tetragonal Nb₄N₃ (I4/mmm), vacancy-assisted Mn migration, substitutional on the Nb site, paired with V_Nb | DFT (r2SCAN) | Bader charge of Mn in the lowest-energy configuration: 0.95 e | magnetic moment of the manganese atom in the minimum-energy configuration: 3.95 Bohr magnetons | ground-state relaxation volume: -4.1 Å^3 | closest Mn-N contact in the lowest-energy structure: 2.20 Å
Mn on free-standing 1L h-BN with a V_B under +4% biaxial strain (tensile), in its adsorbed configuration | r2SCAN+rVV10 | q_Bader(Mn): 1.46 e | Hirshfeld atomic spin moment, Mn: 3.63 Bohr magnetons | net spin moment: 4 Bohr magnetons | shortest Mn-N distance: 1.82 Å